Simulation summary

Within r2SCAN+U+rVV10, Al1 Cl4 O2 W1 (C2/m) is found to have an atomic volume of 19 Å^3/atom. Within HSE06, Zn2SiO4 (I-42d) is found to have a theoretical band gap of 4.7 eV. Measurements on Zn2SiO4 (willemite, R-3) find a band gap of 5.4 eV.